At the r²SCAN+rVV10 level, trisilylamine adsorbed on a free monolayer of MoS2, with one top S in 16 missing (non-dissociative adsorption, θ = 0.72 nm⁻²) shows a deformation energy of the surface of 0.00 eV, a deformation energy of the adsorbate of 0.01 eV, an interaction energy of the deformed adsorbate and surface of -0.51 eV and a nonlocal dispersion term of the adsorption energy of -0.37 eV.
At the r²SCAN+rVV10 level, one CH4 molecule in amorphous SiO2 (low density) (at the saddle point of the hop through one cell's limiting aperture, a ring window of 9 Si and 9 O atoms, centered 2.6 Å from the closest atom of the undeformed glass, nearest contact H–O 2.38 Å) (remark: the glass is a bond-switching model) shows a harmonic wavenumber of the guest with the glass held still (highest mode) of 3190 cm-1, a harmonic wavenumber of the guest with the glass held still (2nd highest mode) of 3180 cm-1, a harmonic wavenumber of the guest with the glass held still (3rd highest mode) of 3150 cm-1, a harmonic wavenumber of the guest with the glass held still (4th highest mode) of 3050 cm-1, a harmonic wavenumber of the guest with the glass held still (5th highest mode) of 1550 cm-1 and a harmonic wavenumber of the guest with the glass held still (6th highest mode) of 1540 cm-1.
At the r²SCAN+rVV10 on r²SCAN geometries level, an extra In atom in amorphous SiO2 with one OH group to six Si (charge +2, Fermi level at mid-gap, mean over cells' lowest sites) (remark: not checked against measurements; the glass is a bond-switching model) shows a solution energy (against bulk In) of 2.69 eV and a solution energy (against a free In atom) of 0.05 eV.
According to r²SCAN+rVV10, the (0001) face of β-Si3N4 (6.0 NH2 + 6.0 NH per nm²) after adsorption of 1.3 HF per nm² (cell area 1.50 nm²) has a mean Bader charge before the modification (surface Si bonded to 1 F of the added atoms) of 3.22 e, a mean Bader charge after the modification (surface Si bonded to 1 F of the added atoms) of 3.26 e, a mean length of the intact back bonds to N before the modification (surface Si bonded to 1 F of the added atoms) of 1.723 Å and a mean length of the intact back bonds to N after the modification (surface Si bonded to 1 F of the added atoms) of 1.706 Å.
At the r²SCAN + a Boltzmann size-effect model level, Ni2HfSi2 [I4/mmm] (J ⟂ [010] within the (101) surface plane, single crystal, Fuchs-Sondheimer-type diffuse surfaces with p = 0) (remark: not checked against measurements; its bulk resistivity comes from a calculation that missed its lab check) shows a thin-film resistivity at 295 K (5 nm thick) of 16.3 μΩ cm, a thin-film resistivity at 295 K (10 nm thick) of 12.6 μΩ cm and a thin-film resistivity at 295 K (20 nm thick) of 10.8 μΩ cm.
At the RPBE ΔSCF on r²SCAN+rVV10 geometries level, an O atom (bonded to H and C, and to Ir of the surface; donating an H bond to O) of intact adsorbed acetylacetone (enol) on O-covered Ir(111) (0.25 ML, fcc sites, 2×2) (adsorbed at a surface density of 0.98 × 10¹⁴ per cm²) (remark: its lab check passed, but had no case like this; a bond of the surface opens) shows a core-level O 1s binding energy (from the Fermi level, calibrated to one measured line) of 531.52 eV.
At the LAK on r²SCAN geometries level, an O atom (bonded to 2 In and 1 Zn; to 3 In and 1 Zn without the defect; 2.39 Å from the defect) at an O vacancy holding one H (charge -1; as H on metal; the missing O was bonded to 3 In and 1 Ga; nearest metals Ga at 2.0 Å, In at 2.2 Å, In at 2.3 Å, In at 2.7 Å and In at 3.0 Å) in amorphous InGaZnO4 of low density (5.53 g/cm³) (remark: such values missed their lab check; a learned potential made the glass; metals trap two of the electrons, and in HSE06 such forms are almost never as stable as charge +1) shows a quadrupole coupling C_Q of ¹⁷O of 2.81 MHz.
According to LC-ωPBE-D3(BJ)/SMD//B3LYP-D4, hydrolytic cleavage of the germanium–silicon bond of the SiGe model compound GeF3-SiH3 by H2O in an aqueous medium (microsolvated by 3 additional waters, in pure water, associative channel) (remark: this method missed its lab check) has a Gibbs energy of the reactant complex relative to the separated reactants (25 °C) of 15.9 kJ/mol, a Gibbs energy of the intermediate relative to the separated reactants (adduct, 25 °C) of 10.5 kJ/mol, a Gibbs energy of the second transition state relative to the separated reactants (Ge-Si breaks and 2 H transfers, 25 °C) of 187.4 kJ/mol and a Gibbs energy of the product complex relative to the separated reactants (25 °C) of -1.9 kJ/mol.
At the HSE06 on r²SCAN geometries level, an In atom (neighbours O at 2.06, 2.09, 2.10, 2.32 and 2.41 Å; nearest metal Ga at 3.03 Å; 2.15 Å from the defect) at an O vacancy (charge +1; the missing O was bonded to 3 In; nearest metals In at 2.0 Å, In at 2.1 Å, In at 2.5 Å, Zn at 3.4 Å and Ga at 3.5 Å) in amorphous oxide with a metal composition of In:Ga:Zn = 2:3:1 (remark: not checked against measurements; a learned potential made the glass; this method's Ga and In couplings were 30 to 70% too small in two measured radicals; the isotropic part lacks core polarization; this form is never the stable one in HSE06) shows an isotropic ¹¹⁵In hyperfine coupling of 964 MHz, a principal ¹¹⁵In hyperfine value (smallest in size) of 930 MHz, a principal ¹¹⁵In hyperfine value (middle in size) of 935 MHz and a principal ¹¹⁵In hyperfine value (largest in size) of 1028 MHz.
According to rev-vdW-DF2, Mo(CH3C(CH2)(CH3)N)((CH3)3CN)(N(CH3)2)2 adsorbed on Mo/N-terminated β-Mo2N(001) (remark: this method missed its lab check) has a formation energy (against Mo(s), CH4(g), NH3(g) and H2(g)) of 5.35 eV.
At the RPBE level, S at the fcc Ag Σ5 (310)[001] symmetric tilt GB (1.07 nm² per solute atom) (remark: the same calculation in r2SCAN missed its lab check) shows a segregation energy from a substitutional site in bulk Ag (negative if bound) (most stable site) of -0.51 eV.
According to optB88-vdW//rev-vdW-DF2, the reaction Ni(dmap)2* + O* → Ni(CH3N(CH3)CH2C(CH3)O)(dmap)* + OH* on Ni(111) (dmap: 1-dimethylamino-2-propoxide) (remark: the same calculation in rev-vdW-DF2 missed its lab check) has an activation barrier from the separately adsorbed reactants of 1.38 eV.
According to PBEsol on HSE06 geometries, a vacancy of N in wurtzite AlN [P63mc] (charge +2, spin 1/2, about C3v symmetry, nucleus: Al with 4 N at 1.88 to 1.89 Å, 3.14 Å from the atom with the most spin) has a quadrupole coupling eQVzz/h of ²⁷Al of -0.61 MHz and a net spin on the atom (in its Voronoi cell) of 0.006 electrons.
According to rev-vdW-DF2, SiI adsorption on Ni-terminated δ-Ni2Si(100), axes ordered b < a < c (remark: a bond is so stretched that an adsorbate may be little more than its pieces) has a shortest bond from adsorbate Si to surface Ni of 2.17 Å, a shortest bond from adsorbate Si to surface Si of 2.70 Å and a shortest bond from adsorbate I to surface Ni of 2.57 Å.
At the DFT-r2SCAN level, a Zn atom (bonded to 4 O at 1.86 to 2.09 Å) in amorphous oxide with a metal composition of In:Ga:Zn = 2:1:1 (quenched structure 6, no defects) (remark: such values missed their lab check; a learned potential made the glass) shows a quadrupole coupling C_Q of ⁶⁷Zn of -36.8 MHz and a field-gradient asymmetry η of 0.13.
According to HSE06-D3(BJ) on r²SCAN+rVV10 geometries, a 5-layer stack of WSe2 in AbA BaB AcA CbC BcB stacking (sites lettered from the bottom, anions in capitals) (remark: not checked against measurements) has an electrostatic potential step (vacuum above minus below) of -91.3 mV and an out-of-plane 2D polarization (positive upward) of -0.808 pC/m.